Relaxed structures from a DFT study of Te on P's site at the P core of the 90° Shockley partial in InP (F-43m)

They can include metastable forms and reference structures, such as a clean host or a free molecule. Learned potentials proposed many of the starting structures, and made any amorphous part.

The defect in the dipole's cell (In288P287Te, charge -1), relaxed in r2SCAN:
576
Lattice="20.4103 -20.5032 0.021 22.9027 20.5032 -0.0398 0 0 16.707" pbc="T T T"
P 21.221 -17.529 0.017
In 23.618 -16.668 0.016
P 16.287 -14.075 0.018
In 18.708 -13.233 0.016
P 11.425 -10.661 0.029
P 18.67 -10.675 0.007
In 30.621 -6.495 0
In 8.944 -6.375 0.02
P 37.658 -3.895 0.005
P 8.846 -3.82 0.02
In 3.962 -2.988 0.014
In 1.123 0.422 0.015
In 8.188 0.4 0.038
P 36.882 3 -0.002
In 17.382 3.904 -0.013
In 39.306 3.875 -0.012
P 17.44 6.449 -0.006
P 24.611 6.397 -0.015
P 31.922 6.379 0.029
In 27.038 7.225 -0.009
In 19.834 7.281 -0.015
In 34.336 7.261 0.008
P 19.837 9.834 -0.007
P 27.058 9.795 -0.009
In 15.026 10.651 0.016
In 22.235 10.685 -0.015
In 29.471 10.668 0.005
P 22.177 13.244 -0.016
P 29.436 13.233 -0.012
In 17.36 14.049 -0.006
In 24.584 14.093 -0.019
P 24.452 16.651 -0.029
In 19.614 17.506 -0.015
In 32.923 -2.978 0.116
P 3.543 -0.449 0.075
In 31.938 3.807 0.084
P 14.973 13.203 0.063
P 32.664 -0.449 0.22
In 14.541 0.595 0.191
In 12.055 0.595 1.463
P 12.743 -3.722 1.93
In 25.424 0.368 1.897
In 12.664 -6.3 2.033
P 25.745 2.938 2.04
P 11.428 3.039 2.013
In 28.224 3.719 2.021
In 6.76 3.889 2.034
In 13.79 3.943 2.041
In 9.066 7.277 2.025
P 17.629 -17.495 2.111
In 20.044 -16.649 2.109
P 19.917 -14.096 2.101
P 27.084 -14.069 2.065
In 15.036 -13.262 2.113
In 22.323 -13.247 2.095
P 15.034 -10.684 2.1
P 22.275 -10.693 2.089
P 29.442 -10.687 2.066
In 31.852 -9.898 2.074
In 10.211 -9.77 2.12
In 17.46 -9.822 2.098
In 24.674 -9.834 2.086
P 31.816 -7.363 2.068
P 17.505 -7.257 2.1
P 24.689 -7.286 2.082
P 10.224 -7.183 2.107
In 19.932 -6.405 2.089
In 27.084 -6.435 2.076
P 27.144 -3.893 2.057
P 5.219 -3.826 2.113
P 20.078 -3.847 2.092
In 36.482 -3.173 2.129
In 22.505 -2.971 2.065
In 29.524 -3.042 2.079
In 7.642 -2.922 2.145
In 15.27 -2.929 2.055
P 29.856 -0.513 2.118
P 15.899 -0.443 2.111
P 22.941 -0.439 2.052
Te 35.856 -0.413 2.103
In 4.791 0.424 2.14
In 18.272 0.425 2.096
In 40.876 0.463 2.058
P 4.396 2.969 2.079
P 18.513 2.983 2.072
In 35.563 3.695 2.129
In 20.912 3.845 2.066
P 28.267 6.318 2.056
P 35.524 6.305 2.088
P 21.008 6.406 2.072
P 13.841 6.478 2.071
In 30.682 7.218 2.118
In 16.243 7.275 2.08
In 23.413 7.264 2.07
P 16.235 9.823 2.094
P 23.436 9.827 2.074
P 30.705 9.805 2.093
In 18.628 10.668 2.079
In 25.849 10.679 2.072
P 18.572 13.223 2.081
P 25.809 13.244 2.071
In 20.963 14.083 2.073
In 28.223 14.117 2.078
P 20.831 16.641 2.061
In 23.222 17.505 2.057
P 22.861 20.054 2.057
In 34.161 -6.434 2.157
P 34.063 -3.873 2.233
P 33.064 2.852 2.234
P 7.242 -0.383 2.257
In 32.269 0.375 2.614
P 12.315 -0.422 3.852
P 30.618 -4.079 4.125
In 11.637 -2.886 4.089
P 26.348 -0.444 4.145
In 28.714 0.435 4.114
P 14.927 2.972 4.112
P 22.099 2.981 4.149
P 7.88 3.099 4.145
In 24.531 3.828 4.116
In 10.271 3.937 4.112
P 24.624 6.398 4.146
P 10.26 6.478 4.114
In 27.048 7.244 4.128
P 21.233 -17.523 4.197
In 23.634 -16.667 4.192
P 16.302 -14.069 4.197
P 23.51 -14.113 4.183
In 25.904 -13.258 4.172
In 18.72 -13.228 4.189
P 11.418 -10.684 4.2
P 18.679 -10.674 4.183
P 25.849 -10.709 4.17
In 28.245 -9.879 4.16
In 13.829 -9.768 4.178
In 21.092 -9.826 4.177
P 21.125 -7.271 4.174
P 28.231 -7.342 4.161
P 13.85 -7.184 4.155
In 30.64 -6.596 4.168
In 16.3 -6.365 4.183
In 23.528 -6.403 4.166
In 9.023 -6.243 4.197
P 23.653 -3.852 4.163
P 37.707 -3.908 4.212
P 16.415 -3.802 4.188
P 9.059 -3.637 4.203
In 3.936 -2.998 4.191
In 18.882 -2.964 4.171
In 26.061 -2.995 4.154
P 3.548 -0.454 4.184
P 19.345 -0.434 4.226
P 39.774 -0.434 4.168
In 1.147 0.43 4.168
In 14.712 0.399 4.187
In 21.779 0.43 4.152
In 37.411 0.509 4.237
P 29.368 2.932 4.191
P 36.92 3.017 4.211
In 17.316 3.833 4.15
In 39.337 3.887 4.167
P 31.885 6.337 4.233
P 17.408 6.394 4.163
In 19.806 7.248 4.158
In 34.312 7.231 4.17
In 12.656 7.291 4.159
P 12.637 9.83 4.158
P 19.823 9.806 4.162
P 27.082 9.822 4.151
In 15.033 10.659 4.175
In 22.221 10.669 4.161
In 29.498 10.721 4.167
P 14.99 13.209 4.191
P 22.168 13.228 4.16
P 29.503 13.304 4.16
In 17.383 14.04 4.183
In 24.573 14.082 4.157
P 24.435 16.639 4.15
In 19.654 17.509 4.156
In 31.874 3.751 4.304
In 32.902 -3.111 4.404
In 8.365 0.581 4.385
P 32.254 -0.636 5.109
In 10.85 0.586 5.655
P 30.174 -0.647 5.934
P 27.181 -3.902 6.246
In 29.579 -3.139 6.207
P 36.196 -0.483 6.205
In 25.286 0.461 6.248
P 11.438 3.035 6.175
P 18.487 2.981 6.244
P 25.685 3.001 6.243
In 20.899 3.836 6.231
In 13.828 3.856 6.216
In 28.125 3.864 6.225
P 13.838 6.413 6.227
P 21.002 6.399 6.245
In 9.069 7.272 6.216
In 16.228 7.259 6.249
In 23.411 7.252 6.233
P 23.431 9.816 6.246
In 25.845 10.663 6.239
P 25.798 13.226 6.242
In 28.21 14.096 6.241
P 20.844 16.638 6.248
In 23.234 17.506 6.248
P 22.933 20.064 6.249
P 17.631 -17.509 6.3
In 20.043 -16.652 6.292
P 19.916 -14.097 6.282
P 27.086 -14.073 6.274
In 15.077 -13.214 6.284
In 22.323 -13.248 6.274
P 22.278 -10.691 6.268
P 29.448 -10.685 6.251
P 15.05 -10.649 6.264
In 31.851 -9.878 6.273
In 10.212 -9.769 6.283
In 17.476 -9.811 6.269
In 24.676 -9.829 6.255
P 17.516 -7.253 6.258
P 24.697 -7.278 6.255
P 31.841 -7.34 6.274
P 10.223 -7.183 6.282
In 27.1 -6.452 6.252
In 34.229 -6.514 6.327
In 19.939 -6.403 6.26
In 12.662 -6.301 6.266
P 5.196 -3.854 6.271
P 20.078 -3.849 6.252
P 12.73 -3.717 6.271
In 22.5 -2.98 6.25
In 36.512 -3.035 6.279
In 7.608 -2.928 6.269
In 15.236 -2.911 6.298
P 6.997 -0.44 6.319
P 22.893 -0.44 6.262
In 4.63 0.417 6.309
In 18.11 0.435 6.299
In 40.938 0.45 6.254
P 4.387 2.975 6.267
In 6.761 3.881 6.261
In 35.665 3.859 6.309
P 28.23 6.421 6.25
P 35.562 6.417 6.269
In 30.663 7.261 6.288
P 16.23 9.812 6.258
P 30.697 9.836 6.264
In 18.631 10.644 6.255
P 18.587 13.196 6.259
In 20.971 14.08 6.253
P 34.187 -3.968 6.402
P 15.649 -0.375 6.412
P 33.248 2.941 6.406
In 33.879 0.463 6.77
P 10.575 -0.439 8.03
In 29.078 0.437 8.122
P 26.595 -0.43 8.238
In 25.901 -13.204 8.346
P 25.871 -10.657 8.345
In 28.275 -9.825 8.337
P 28.295 -7.273 8.34
P 13.883 -7.229 8.331
In 23.536 -6.399 8.344
P 30.777 -3.881 8.329
P 16.465 -3.842 8.345
P 23.675 -3.84 8.337
In 18.909 -2.983 8.347
In 26.083 -2.961 8.319
In 11.263 -2.907 8.263
P 39.77 -0.453 8.331
P 19.335 -0.449 8.344
In 21.734 0.444 8.332
In 37.374 0.394 8.261
P 7.937 2.974 8.326
P 22.067 2.991 8.335
P 29.387 2.976 8.282
P 15.008 3.107 8.329
In 10.297 3.888 8.274
In 17.383 3.908 8.338
In 24.488 3.861 8.329
P 10.256 6.435 8.296
P 24.597 6.418 8.339
P 17.44 6.454 8.34
In 12.658 7.243 8.315
In 19.837 7.278 8.339
In 27.016 7.263 8.343
P 12.647 9.783 8.321
P 19.837 9.831 8.349
P 27.049 9.824 8.344
In 22.238 10.678 8.341
P 22.18 13.237 8.345
P 29.433 13.244 8.34
In 17.386 14.025 8.343
In 24.588 14.084 8.339
P 24.459 16.642 8.337
In 19.643 17.491 8.339
P 21.236 -17.525 8.381
In 23.63 -16.659 8.375
P 16.286 -14.088 8.375
P 23.518 -14.101 8.363
In 18.706 -13.235 8.37
P 11.411 -10.664 8.381
P 18.673 -10.675 8.362
In 13.836 -9.798 8.359
In 21.088 -9.822 8.355
P 21.126 -7.263 8.352
In 8.943 -6.369 8.372
In 16.322 -6.394 8.351
In 30.697 -6.444 8.353
P 37.696 -3.929 8.352
P 8.845 -3.815 8.373
In 3.967 -2.992 8.375
P 3.568 -0.451 8.445
In 1.159 0.427 8.407
In 8.187 0.399 8.393
P 36.899 2.935 8.375
In 31.866 3.783 8.42
In 39.307 3.857 8.352
P 31.881 6.364 8.373
In 34.303 7.257 8.354
In 15.039 10.623 8.358
In 29.467 10.682 8.354
P 15.001 13.17 8.396
In 14.542 0.595 8.545
In 33.18 -3.095 8.567
P 33.944 -0.629 9.194
In 12.055 0.594 9.817
P 35.974 -0.633 10.147
P 12.742 -3.719 10.284
P 29.988 -0.504 10.261
In 25.366 0.438 10.342
P 27.084 -14.068 10.419
In 22.324 -13.242 10.448
P 22.282 -10.687 10.44
P 29.442 -10.691 10.421
In 31.854 -9.916 10.424
In 24.681 -9.823 10.436
P 31.836 -7.383 10.421
P 24.708 -7.27 10.43
In 19.931 -6.404 10.441
In 27.109 -6.426 10.422
In 12.663 -6.296 10.386
P 27.206 -3.87 10.402
P 20.079 -3.844 10.443
In 22.505 -2.97 10.422
In 29.603 -3.049 10.403
In 15.267 -2.926 10.412
P 22.923 -0.429 10.402
In 40.865 0.443 10.439
P 4.4 2.969 10.437
P 11.43 3.037 10.366
P 18.509 2.99 10.43
P 25.707 2.986 10.403
In 35.54 3.718 10.434
In 28.16 3.819 10.399
In 6.762 3.89 10.389
In 13.792 3.94 10.395
In 20.908 3.852 10.437
P 35.507 6.318 10.428
P 21.006 6.411 10.435
P 28.242 6.387 10.422
P 13.843 6.474 10.425
In 9.066 7.273 10.378
In 16.246 7.268 10.434
In 23.412 7.265 10.441
P 23.435 9.827 10.438
P 30.7 9.824 10.442
In 18.63 10.663 10.44
In 25.848 10.678 10.442
P 18.573 13.217 10.448
P 25.809 13.242 10.436
In 20.964 14.078 10.435
In 28.224 14.115 10.437
P 20.83 16.635 10.433
In 23.222 17.499 10.421
P 22.856 20.048 10.427
P 17.641 -17.511 10.467
In 20.048 -16.649 10.466
P 19.918 -14.096 10.454
In 15.028 -13.266 10.461
P 15.031 -10.687 10.452
In 10.208 -9.76 10.471
In 17.458 -9.824 10.451
P 17.505 -7.258 10.452
P 10.223 -7.175 10.459
In 34.218 -6.569 10.534
P 5.221 -3.828 10.474
In 36.509 -3.145 10.453
In 7.644 -2.923 10.503
P 15.897 -0.441 10.469
In 4.803 0.424 10.509
In 18.267 0.432 10.463
P 33.027 2.886 10.547
In 30.671 7.244 10.464
P 16.237 9.815 10.452
P 7.251 -0.384 10.616
P 34.168 -4.037 10.672
In 32.294 0.418 10.834
P 12.315 -0.422 12.208
In 28.787 0.428 12.303
In 11.638 -2.886 12.445
P 39.566 -0.439 12.447
In 37.085 0.423 12.394
In 23.634 -16.667 12.548
P 16.28 -14.104 12.541
P 23.507 -14.114 12.536
In 25.902 -13.259 12.525
In 18.7 -13.248 12.539
P 11.417 -10.674 12.549
P 18.672 -10.689 12.532
P 25.845 -10.71 12.522
In 28.241 -9.881 12.513
In 13.83 -9.764 12.529
In 21.086 -9.832 12.528
P 21.125 -7.275 12.522
P 28.227 -7.343 12.513
P 13.852 -7.181 12.506
In 30.641 -6.614 12.509
In 16.302 -6.363 12.536
In 23.529 -6.402 12.514
P 30.622 -4.097 12.468
P 16.418 -3.8 12.541
P 23.663 -3.849 12.505
In 18.886 -2.962 12.526
In 26.072 -2.987 12.49
P 3.54 -0.456 12.544
P 26.412 -0.439 12.482
In 1.136 0.425 12.534
In 14.711 0.401 12.546
In 21.794 0.43 12.535
P 29.366 2.934 12.494
P 14.927 2.974 12.469
P 22.1 2.982 12.516
P 36.86 2.971 12.502
P 7.881 3.096 12.499
In 17.315 3.835 12.512
In 24.533 3.824 12.525
In 39.296 3.839 12.498
In 10.271 3.932 12.465
P 17.406 6.396 12.525
P 24.625 6.395 12.518
P 10.259 6.473 12.467
In 27.05 7.242 12.531
In 34.308 7.244 12.517
In 12.655 7.283 12.513
In 19.804 7.25 12.523
P 12.636 9.821 12.514
P 19.82 9.809 12.527
P 27.083 9.819 12.522
In 22.22 10.669 12.525
In 29.499 10.719 12.529
P 22.165 13.229 12.525
P 29.505 13.302 12.517
In 17.371 14.051 12.54
In 24.571 14.08 12.52
P 24.433 16.637 12.514
In 19.617 17.52 12.506
P 21.235 -17.526 12.553
In 9.024 -6.244 12.554
P 37.673 -3.893 12.576
P 9.061 -3.639 12.56
In 3.934 -3 12.551
P 19.356 -0.432 12.584
In 31.85 3.79 12.624
P 31.877 6.366 12.569
In 15.041 10.621 12.551
P 15.003 13.16 12.601
In 32.923 -3.158 12.721
In 8.37 0.58 12.744
P 32.264 -0.671 13.199
In 10.853 0.586 14.014
P 30.219 -0.699 14.083
In 29.533 -3.167 14.537
P 36.103 -0.478 14.544
In 40.807 0.43 14.546
P 11.438 3.035 14.53
P 17.602 -17.517 14.635
In 20.022 -16.665 14.635
P 19.901 -14.108 14.631
P 27.082 -14.077 14.626
In 22.31 -13.257 14.624
In 15.081 -13.21 14.627
P 22.267 -10.701 14.619
P 29.44 -10.692 14.603
P 15.053 -10.647 14.613
In 31.843 -9.883 14.624
In 10.214 -9.774 14.64
In 17.478 -9.81 14.619
In 24.665 -9.838 14.606
P 17.52 -7.253 14.609
P 24.681 -7.288 14.604
P 31.815 -7.347 14.632
P 10.225 -7.186 14.637
In 19.943 -6.403 14.61
In 27.079 -6.448 14.598
In 12.664 -6.301 14.62
P 5.199 -3.857 14.626
P 20.087 -3.851 14.6
P 27.131 -3.903 14.597
P 12.733 -3.718 14.625
In 22.512 -2.978 14.605
In 36.439 -3.035 14.639
In 7.609 -2.93 14.624
P 22.959 -0.449 14.607
P 25.725 2.95 14.61
P 4.387 2.973 14.621
P 18.489 2.979 14.602
In 20.903 3.831 14.6
In 28.182 3.763 14.612
In 6.761 3.878 14.614
In 13.827 3.858 14.573
In 35.646 3.873 14.611
P 28.255 6.348 14.619
P 13.836 6.415 14.585
P 21.003 6.395 14.605
P 35.568 6.43 14.607
In 23.412 7.249 14.602
In 9.066 7.268 14.567
In 16.228 7.254 14.615
P 16.231 9.805 14.64
P 23.433 9.813 14.606
P 30.701 9.825 14.622
In 18.624 10.658 14.614
In 25.847 10.66 14.607
P 18.573 13.213 14.622
P 25.8 13.223 14.602
In 20.957 14.093 14.608
In 28.212 14.092 14.599
P 20.818 16.655 14.599
In 23.212 17.515 14.596
P 22.841 20.067 14.574
In 34.196 -6.504 14.696
In 15.239 -2.911 14.652
P 6.997 -0.442 14.673
In 4.631 0.416 14.661
In 18.117 0.432 14.657
In 25.409 0.38 14.697
P 33.233 2.997 14.69
In 30.67 7.247 14.654
P 34.115 -3.961 14.788
P 15.654 -0.375 14.767
In 33.771 0.498 14.913
P 10.575 -0.441 16.386
In 30.127 0.352 16.456
In 11.264 -2.909 16.617
P 26.782 -0.48 16.627
In 37.333 0.483 16.554
P 29.538 2.88 16.634
In 10.297 3.891 16.628
P 10.255 6.438 16.65
P 23.505 -14.112 16.713
In 25.888 -13.221 16.698
P 25.847 -10.678 16.698
In 28.249 -9.854 16.688
In 13.846 -9.792 16.711
In 21.084 -9.826 16.709
P 21.118 -7.271 16.705
P 28.232 -7.313 16.692
P 13.888 -7.225 16.684
In 16.328 -6.392 16.703
In 23.527 -6.408 16.699
P 30.612 -3.961 16.69
P 23.662 -3.86 16.691
P 16.473 -3.841 16.696
In 18.919 -2.985 16.697
In 26.043 -2.9 16.68
P 19.358 -0.453 16.69
P 39.709 -0.439 16.682
In 21.773 0.423 16.674
P 7.938 2.975 16.68
P 22.091 2.976 16.687
P 15.006 3.107 16.684
In 24.524 3.834 16.685
In 12.655 7.251 16.67
P 12.64 9.792 16.678
